Compound & Space group & Case & Theory & Remark & Result \\
\hline
LiBa2B5O10 & P21/m & - & r2SCAN & - & highest polar longitudinal optical phonon frequency 1499 cm-1 \\
NaSCN (sodium sulfocyanate) & #62 & free holes & r2SCAN + spin-orbit coupling & - & thermopower at 600 K for a doping level of 1e+18 cm⁻³ 728 uV/K; thermopower at 600 K for a doping level of 1e+19 cm⁻³ 530 uV/K; thermopower at 600 K for a doping level of 1e+20 cm⁻³ 332 uV/K; thermopower at 600 K for a doping level of 1e+21 cm⁻³ 140 uV/K \\
V₃B₄ & #71 & - & r2SCAN & - & αV/3 at 1000 K 8.1 ppm/°C; αV/3 at 1300 K 8.3 ppm/°C \\
CuScSb₂S₅ & #36 & free carriers (electrons) & HSE06 + spin-orbit coupling & - & peak relaxation-time-normalized power factor at 300 K with S at least 100 μV K⁻¹ in absolute value 3.0 ×10¹⁰ W/(m K² s); peak relaxation-time-normalized power factor at 600 K with S at least 100 μV K⁻¹ in absolute value 12 ×10¹⁰ W/(m K² s) \\
Ag₄HfTe₄ & #121 & - & r2SCAN+rVV10 & - & Ag phonon band center 84 cm-1; Hf phonon band center 123 cm-1; Te phonon band center 113 cm-1 \\
Cu3PO4 & P-43m & electrons & r2SCAN + spin-orbit coupling & The undoped crystal's own electrons and holes change the coefficient by 10 μV/K or more up to 10²⁰ per cm³ at 300 K, up to 10²⁰ at 600 K and up to 10²⁰ at 900 K, and the second set's often at heavier doping and lower temperature too. Those values, of which some even have their sign reversed, hang on the overlap, and on giving electrons and holes the same relaxation time. r2SCAN can close a real gap. HSE06 gives these bands a gap of 1.15 eV & thermopower at 300 K for a doping level of 1e+18 cm⁻³ 11 uV/K; thermopower at 300 K for a doping level of 1e+19 cm⁻³ 10 uV/K; thermopower at 300 K for a doping level of 1e+20 cm⁻³ 5 uV/K; thermopower at 300 K for a doping level of 1e+21 cm⁻³ -15 uV/K \\
demicheleite-(Br) (bismuth thiobromide) & - & - & r2SCAN+rVV10 & - & highest phonon frequency ω_max 304 cm-1; highest long-wavelength LO phonon frequency ωLO 304 cm-1; phonon band centre 137 cm-1; Debye temperature θD from the average phonon frequency 262 K; largest phonon band gap 64 cm-1; zero-point energy correction 25.4 meV per atom \\
GdInO₃ (gadolinium indate) & #185 & - & r2SCAN & - & pressure coefficient of the highest-frequency mode 5.2 cm-1/GPa; Grüneisen parameter of the highest-frequency mode 1.27; lowest mode gamma of vibrations at 50 cm-1 or higher -0.2; modulus of volume elasticity 154 GPa \\
Ag₂InGaS₄ & #82 & - & r2SCAN & - & largest component of the Pockels tensor 3.97 pm/V; max. electro-optic FOM (n³r) 64.2 pm/V; maximum electro-optic figure of merit n³r/ε (ε along the field) 6.85 pm/V \\
Ga₂AlTe₃ & #12 & at 600 kelvin & r2SCAN+rVV10 & - & median group velocity of heat-carrying phonons along the direction of lowest thermal conductivity 0.68 km s⁻¹; median phonon lifetime (heat-carrying modes, minimum-κ direction) 25 ps \\
KBi2CuS4 & Cmc21 & - & r2SCAN & - & highest polar longitudinal optical phonon frequency 279 cm-1 \\
MgS (magnesium monosulfide) & #160 & free holes & r2SCAN + spin-orbit coupling & - & thermopower at 900 K for a doping level of 1e+18 cm⁻³ 838 uV/K; thermopower at 900 K for a doping level of 1e+19 cm⁻³ 640 uV/K; thermopower at 900 K for a doping level of 1e+20 cm⁻³ 442 uV/K; thermopower at 900 K for a doping level of 1e+21 cm⁻³ 253 uV/K \\